Calculated properties

Formula & Symmetry & Theory & Result \\
\hline
Sr2MnBr6 & P21/c & r2SCAN+U+rVV10 & E_form -2.04 eV atom⁻¹ \\
CsBa2Br5 & P2_1/c, #14 & r2SCAN+rVV10 & Cs 5p orbital occupancy per atom 6.0; centroid of the occupied Cs 5p PDOS (E_VBM = 0) -6.48 eV; Ba 5p orbital occupancy per atom 6.0; centroid of the occupied Ba 5p PDOS (E_VBM = 0) -11.06 eV; Br 4p orbital occupancy per atom 5.8; centroid of the occupied Br 4p PDOS (E_VBM = 0) -0.98 eV \\